Computed values

| formula | space group | theory | resistivity of a square wire of width 8 nm at room temperature [μΩ·cm] |
|---|---|---|---|
| NaCa2N | #194 | DFT-PBEsol | 19.6 |